Simulation summary

r²SCAN run on Sc4HfAg3(100) surface (P4/mmm), top layer HfAg3, then 4 Sc finished: work function = 3.8 eV
r2SCAN+rVV10 with HSE06 band edges run on LaSb3Te6 (P21/m), Sb_Te center, site 2e at 0.13 0.25 0.48, in the growth that favours it most finished: formation energy with Fermi level in mid gap = 0.24 eV
r2SCAN+rVV10 run on copper gallium telluride(10-11) surface (R3m), top layer a half-occupied layer of Te, then Ga finished: work function = 4.1 eV
HSE06 run on Ca2ICl3 (C2/m) finished: calculated layer band gap = 5.45 eV